First-principles data

compound & system & method & remark & standard-state reduction potential referenced to SHE [V] \\
\hline
aqueous half-reaction [Mn(NH3)4(H2O)2]³⁺ + e⁻ ⇌ [Mn(NH3)4(H2O)2]²⁺ & - & PBE0-D3(BJ)/SMD//B3LYP-D4 with no outer waters and a literature proton hydration energy & the same calculation in ωB97M-V/SMD missed its lab check; the method's mean absolute error on like measurements is 0.38 V & 1.02 \\
the aqueous half-reaction [VOCl2(OH)(H2O)2] + e⁻ ⇌ [VOCl2(OH)(H2O)]⁻ + H2O & - & r²SCAN-D4/SMD//B3LYP-D4 with 12 explicit outer waters & the method's mean absolute error on like measurements is 0.30 V; a species may have a lower form & 0.52 \\
the aqueous half-reaction [SnF2(OH)2(H2O)2] + 2 H⁺ + 2 e⁻ ⇌ [SnF2(H2O)] + 3 H2O & - & r²SCAN-D4/SMD//B3LYP-D4 with 12 explicit outer waters & the method's mean absolute error on like measurements is 0.30 V & 0.09 \\
the aqueous half-reaction [Sn(OH)5(H2O)]⁻ + 2 H⁺ + 2 e⁻ ⇌ [Sn(OH)3]⁻ + 3 H2O & - & LC-ωPBE-D3(BJ)/SMD//B3LYP-D4 with no outer waters & the same calculation in ωB97M-V/SMD missed its lab check; the method's mean absolute error on like measurements is 0.44 V & 0.18 \\
aqueous half-reaction [Sn(OH)4(H2O)2] + 2 H⁺ + 2 e⁻ ⇌ [Sn(OH)2(H2O)] + 3 H2O & - & ωB97M-V/SMD//B3LYP-D4 with no outer waters & this method missed its lab check; the method's mean absolute error on like measurements is 0.49 V & 0.31 \\
aqueous half-reaction [SnCl3(OH)(H2O)2] + 2 e⁻ ⇌ [SnCl3(OH)]²⁻ + 2 H2O & - & PBE0-D3(BJ)/SMD//B3LYP-D4 with no outer waters and a literature proton hydration energy & the same calculation in ωB97M-V/SMD missed its lab check; the method's mean absolute error on like measurements is 0.38 V & 0.00 \\
aqueous half-reaction [Ge(OH)4] + 2 H⁺ + 2 e⁻ ⇌ [Ge(OH)2(H2O)] + H2O & - & r²SCAN-D4/SMD//B3LYP-D4 with no outer waters & the same calculation in ωB97M-V/SMD missed its lab check; the method's mean absolute error on like measurements is 0.26 V & -0.38 \\
aqueous [Ir(OH)$_{3}$(H$_{2}$O)$_{3}$]⁺/[Ir(OH)$_{3}$(H$_{2}$O)$_{3}$] redox couple & - & r²SCAN-D4/SMD//B3LYP-D4 with 12 explicit outer waters & the method's mean absolute error on like measurements is 0.30 V & 0.36 \\
the aqueous half-reaction [Cu(C2H6O7P2)(H2O)3] + e⁻ ⇌ [Cu(C2H6O7P2)(H2O)]⁻ + 2 H2O & ligand, in any protonation state: 1-hydroxyethane-1,1-diphosphonate & PBE0-D3(BJ)/SMD//B3LYP-D4 with no outer waters and a literature proton hydration energy & the same calculation in ωB97M-V/SMD missed its lab check; the method's mean absolute error on like measurements is 0.38 V & 0.13 \\
the aqueous half-reaction [WO2(OH)(H2O)3]⁺ + e⁻ ⇌ [WO(OH)3(H2O)2] & - & r²SCAN-D4/SMD//B3LYP-D4 with 12 explicit outer waters & the method's mean absolute error on like measurements is 0.30 V & -0.78 \\
aqueous half-reaction [Cu(SO4)2(H2O)4]²⁻ + e⁻ ⇌ [Cu(SO4)2]³⁻ + 4 H2O & ligand, in any protonation state: sulfate & PBE0-D3(BJ)/SMD//B3LYP-D4 with 12 explicit outer waters & the method's mean absolute error on like measurements is 0.19 V & -0.04 \\
aqueous half-reaction [Ir(NH3)2(H2O)4]⁴⁺ + e⁻ ⇌ [Ir(NH3)2(H2O)4]³⁺ & - & PBE0-D3(BJ)/SMD//B3LYP-D4 with 12 explicit outer waters & the method's mean absolute error on like measurements is 0.19 V; a ligand is largely a radical, so the oxidation state is only formal & 3.60 \\